First-principles data

formula, space group, theory, bulk modulus K [GPa]
Au4Ag2Bi3, C2/m, PBEsol, 94
Ru4Co5, I4/mmm, PBEsol, 294
ordered Mg0.2Zn0.4Hg0.4Te, Imm2, PET-OMat-S (machine-learned potential), 37
W6PtAl, Pm-3, MACE-MPA-0 (machine-learned potential), 326